Calculated properties

gaseous Nb(CH3C(CH2)(CH3)N)(N(CH3)2)3 / ωB97M-V//ωB97X-D3(BJ) / ground-state spin multiplicity 2
gaseous PbI3 / ωB97M-V//PBE0-D3(BJ) / ground-state spin multiplicity 2
gaseous MnH(CO)4⁻, anion of: tetracarbonylhydridomanganese / ωB97M-V//ωB97X-D3(BJ) / ground-state spin multiplicity 2
gaseous V(SiH3)Cl3⁺, rearranged, cation of: trichloro(silyl)vanadium / ωB97M-V//ωB97X-D3(BJ) / ground-state spin multiplicity 3
gaseous Ru(allyl)I, name: (allyl)iodoruthenium / ωB97M-V//ωB97X-D3(BJ) / ground-state spin multiplicity 3
gaseous OAc⁺, rearranged, cation of: the neutral radical of the acetato ligand / ωB97M-V//ωB97X-D3(BJ) / ground-state spin multiplicity 1
gaseous [Mo(NH2)4]2 / ωB97M-V//PBE0-D3(BJ) (remark: spin-contaminated) / ground-state spin multiplicity 1
gaseous IrH2F, name: fluorodihydridoiridium / ωB97M-V//ωB97X-D3(BJ) / ground-state spin multiplicity 1